When tetragonal ordered In$_{0.75}$Al$_{0.25}$P [I-42m, no. 121] is calculated with DFT (r2SCAN), the lattice constant a is 5.796 Å, the lattice constant c is 11.57 Å, the density is 4.232 g/cm³, the mean distance to the nearest neighbour is 2.445 Å, the shortest distance from In to its first shell of neighbours is 2.548 Å and the longest distance from In to its first shell of neighbours is 2.565 Å.